{"formula": "MgHg2S3", "sg": "Cc, monoclinic", "xc": "r2SCAN+rVV10", "calculated band gap [eV]": 1.02}
{"formula": "rhombohedral potassium niobate", "sg": "R3m, rhombohedral", "case": "(10-10) plane strained biaxially by +1%, remaining dimensions unchanged", "xc": "v2-sregTM", "calculated band gap [eV]": 2.55}
{"formula": "Mg6Ga3Si2Ge", "sg": "C2", "case": "-0.8% biaxial strain in the (001) plane", "xc": "BEEF-vdW", "calculated band gap [eV]": 0.00}
{"formula": "Sc2Pt2BiSb", "sg": "P-4m2, tetragonal", "xc": "DFT-HSE06", "calculated band gap [eV]": 0.42}